{"compound": "Y4RhS3", "space_group": "Cmmm, no. 65", "method": "r²SCAN", "minimum Y–Rh interatomic distance [Å]": 2.74, "minimum Y–S interatomic distance [Å]": 2.80}